Simulation summary

We ran r2SCAN (our DFT code, on a learned potential's structure) on a Σ5(210) grain boundary in copper with the host atom at the large-volume site replaced by oxygen and the one at the small-volume site removed and found that its grain boundary specific resistivity is 1.261 fΩ m². When O adsorbed on monolayer Co on Cu/Ni(111) under +2% strain is calculated with the mean of r2SCAN and BEEF-vdW, the O adsorption energy at 1/4 ML coverage is -2.91 eV and the energy of surface–subsurface layer interchange in the presence of chemisorbed O is 0.38 eV atom⁻¹. When the Si-site P impurity in the amorphous overlayer of Ti0.50(Si,Ge)0.50/Si0.5Ge0.5 contact sample #15 (site #2, neighbors Ti ×1, Ge ×2, Si ×2) is calculated with HSE06 + spin-orbit coupling, the E_seg (bulk → site) is -0.83 eV and the change in electron Schottky barrier height is -0.140 eV. We ran r2SCAN (VASP, on a learned potential's structure, cutoff ev: 450, mesh ang: 32) on a Σ17(530) grain boundary in Cu with substitutional S at the tight site and found that its segregation energy normalised per defect is -1.09 eV and its grain boundary energy per unit area is 0.49 J m⁻².